First-principles data

Pd2Si (P-62m), 0.2 at% Pd above stoichiometry / RPBE + dilute-defect thermodynamics (remark: the same calculation in r2SCAN missed its lab check on diffusion in compounds; a lower path may exist; may not be converged with the cell's size; the crystal distorts easily, so it may depend on the cell) / E_a = E_f + E_m for diffusion in the ab plane mediated by Pd antisite-vacancy pairs at 300 °C, effective value 1.93 eV